DFT results

* (112̄0)-oriented ordered PbS₀.₅Te₀.₅ surface (#160), 8.5 Å film: HISS calculated band gap 1.99 eV
* Ir5Pt (Cmmm), (100) surface, 3.8 Å film: HSEsol calculated band gap 0.00 eV
* (010)-oriented Sn₂SrTe₃ surface (#71), 9.6 Å film: BLYP E_vac − E_CBM 3.17 eV
* B₄CoFe₆Mn (#35): PBEsol N(E) within ~0.4 eV of EF 0.944 states/eV per atom, electron spin polarization in an energy window around EF 3.53 %, largest local spin magnetic moment μ_spin 1.838 Bohr magnetons
* CsCl-type InRh (#221), Mg-on-In substitution (Mg_In), 1 in 16: HSE06 substitution energy -0.80 eV
* chalcopyrite silver aluminum disulfide: SevenNet-l3i5+D3(BJ) (machine-learned potential) incompressibility 72 GPa
* Rb3LuF6 (C2/m), (010) surface, 13.1 Å film: HISS VBM depth below vacuum 9.49 eV
* AlLa₆Te₂ (#189): PBEsol volume 30.7 Å³/atom